## reaction 4 Ru(acac)3(g) + 26 Al(CH3)2Cl(g) + 12 H2(g) → Ru4Al13(s) + 13 Al(CH3)Cl2(g) + 6 CH3CCC(CH3)O(g) + 6 CH3CHO(g) + 6 CH3CCH(g) + 39 CH3(g) + 12 H2O(g), acac: acetylacetonate
ωB97M(2) with measured sublimation enthalpies and rev-vdW-DF2's formation energy of the solid results
remark: the same calculation in ωB97M-V missed its lab check
change in enthalpy on reaction, ΔH, at 298 K: 80.67 eV

## the aqueous equilibrium [Fe(C2H9N2)(OH)(H2O)4]³⁺ + C2H8N2 ⇌ [Fe(C2H8N2)2(H2O)2]³⁺ + 3 H2O, ligand, in any protonation state: ethylenediamine
PBE0-D3(BJ)/SMD//B3LYP-D4 with 12 explicit outer waters results
remark: the same calculation in ωB97M-V/SMD missed its lab check; the method's mean absolute error on like measurements is 2.2 log units; a structure keeps a stray imaginary mode
log₁₀ K_bind (25 °C): 4.6

## CH4* → CH3* + H* on the N-terminated ε-TaN(10-11) surface
rev-vdW-DF2 results
remark: not checked against measurements
reaction energy at infinite separation of the adsorbed species: -0.82 eV

## gas-phase reaction PbH4 → PbH3 + H
a collision-limit estimate on CCSD(T)//PBE0-D3(BJ) results
remark: not checked against measurements
log10 k∞ (s⁻¹), upper bound, 200 °C: -13.9
log10 k∞ (s⁻¹), upper bound, 300 °C: -8.5
log10 k∞ (s⁻¹), upper bound, 400 °C: -4.6

## amorphous 2:3:1 indium-gallium-zinc oxide, In atom (bonded to 6 O; 3.37 Å from the defect) at interstitial H (charge -1; as a hydroxyl; nearest metals Ga at 2.5 Å, Ga at 2.7 Å, In at 2.8 Å, In at 3.0 Å and Ga at 3.2 Å)
r2SCAN results
remark: such values missed their lab check, which had only other elements; a learned potential made the glass; it may ionize in a larger cell; metals trap two of the electrons, and in HSE06 such forms are almost never as stable as charge +1
¹¹⁵In NQCC (C_Q): -229 MHz
electric field gradient asymmetry parameter: 0.21

## Cu interstitial in a-SiO2, for q = 0, averaged over cells with only the lowest-energy site of each counted
HSE06 on r2SCAN geometries results
remark: not checked against measurements; a learned potential made the glass
solution energy relative to a free Cu atom: 0.22 eV

## hydrogenated a-SiCN containing 21 atom % H (Si46N32C26H28 supercell), one N2 molecule
PBE0-D3(BJ) on r2SCAN+rVV10 geometries results
remark: not checked against measurements; the glass is a bond-switching model; for the intact gas, which may also react with the glass; in some cells counted from a lower form of the glass
E(host + gas) − E(host) − E(free gas) at the most stable site (median of 5 cells): -0.25 eV

## 4H-silicon carbide [No. 186], F_C, C_k site, net magnetic moment 0 μB when the charge is +1 and 1 μB when it is 0
DD-r2SCAN results
remark: such values missed their lab check
E_opt (vertical), electron photoionization to the conduction band from charge 0: 1.39 eV
vertical photoluminescence energy for hole capture at charge 0: 2.12 eV